Q: What does DFT-PBE give for thiospinel CoNi2S4 (Fd-3m)?
A: The DOS near E_F (about ±0.4 eV) is 0.556 states/eV per atom.

Task: estimate the DFT-PBE result for ZrTaC₂ (P3̄m1).
Answer: DOS near E_F (about ±0.4 eV) 0.258 states/eV per atom

Task: estimate the DFT-PBE result for MgMn₂Se₄ (Fd3̄m) (spins alternating (001) planes).
Answer: DOS near E_F (about ±0.4 eV) 0.517 states/eV per atom and maximum local spin moment 3.254 μ_B

Q: What does DFT (LDA) give for MnPt₂Pd₉ (P3̄m1) (remark: doubtful)?
A: The DOS near E_F (about ±0.4 eV) is 1.256 states/eV per atom and the spin polarisation of the electronic states near the Fermi level is 4.00 %.

Q: What does PW91 give for TaB₂ (P6₃/mmc) (on the lattice of WB2)?
A: The DOS near E_F (about ±0.4 eV) is 0.107 states/eV per atom.

Q: What does DFT (LDA) give for NbW₂MoSe₈ (Pmm2) (+2% uniaxial strain along [001], other dimensions held) (remark: doubtful: the average over energy may be far from the value at the Fermi level itself, and can even change the other way)?
A: The DOS near E_F (about ±0.4 eV) is 0.269 states/eV per atom.

Q: What does DFT-PBE give for Ti3V3Al2C4 (P-3m1)?
A: The DOS near E_F (about ±0.4 eV) is 0.411 states/eV per atom.

Q: What does LDA+U give for Cd3Ge2MgO6 (P4mm) (on the lattice of Cd3Sn2MgO6) (remark: doubtful)?
A: The DOS near E_F (about ±0.4 eV) is 0.104 states/eV per atom.

Q: What does revTPSS give for Ag11CuSn4 (Pmm2) (-2.4% biaxial strain in the (001) plane) (remark: doubtful: the k-mesh, or the interpolation on it, may be too coarse)?
A: The DOS near E_F (about ±0.4 eV) is 0.272 states/eV per atom.

Task: estimate the optB88-vdW result for HfMo₃Te₈ (Pm).
Answer: DOS near E_F (about ±0.4 eV) 0.523 states/eV per atom

Task: estimate the GFN1-xTB (tight binding) result for Si8C7Ge (P3m1) (at 1 GPa).
Answer: DOS near E_F (about ±0.4 eV) 0.145 states/eV per atom

Q: What does r2SCAN+D3(BJ) give for Ti₂Sn₂S₅Se₃ (Pm) (-1.6% uniaxial strain along [100]) (remark: doubtful: the average over energy may be far from the value at the Fermi level itself, and can even change the other way)?
A: The DOS near E_F (about ±0.4 eV) is 0.199 states/eV per atom.

Task: estimate the DFT-PBE result for Cr2OSe (P-4m2) (spins alternating (100) planes).
Answer: DOS near E_F (about ±0.4 eV) 0.373 states/eV per atom and maximum local spin moment 3.211 μ_B

Q: What does DFT-r2SCAN give for TaNb₅P₆ (Imm2) (-1.2% biaxial strain in the (010) plane)?
A: The DOS near E_F (about ±0.4 eV) is 0.208 states/eV per atom.

Task: estimate the DFT-PBE result for Ta₂NbVSi₂ (P3m1).
Answer: DOS near E_F (about ±0.4 eV) 0.558 states/eV per atom

Task: estimate the optB88-vdW result for Ta₂Nb₂V₃N₇ (C2/m) (+2.4% biaxial strain in the (001) plane).
Answer: DOS near E_F (about ±0.4 eV) 0.591 states/eV per atom